DFT results

Formula, Symmetry, Theory, Remark, Energy of mixing from TiNi and NbNi in the P4/nmm structure [meV/atom]
tetragonal Ti3NbNi4 intermetallic, I4mm, TM, doubtful: it includes the strain energy of another functional's geometry, -26.53
orthorhombic TiNbNi2 intermetallic, Imma, TM, doubtful: it includes the strain energy of another functional's geometry, -40.52